First-principles data

gaseous CoCp(CO)(py)⁻, doublet, anion of: carbonyl(cyclopentadienyl)(pyridine)cobalt | ωB97X-D3(BJ) | E$_{ZPE}$ 4.840 eV
gaseous WCl5(NiPr2)⁺, doublet, cation of: pentachloro(diisopropylamido)tungsten | ωB97X-D3(BJ) (remark: the ion is at best metastable) | E$_{ZPE}$ 5.584 eV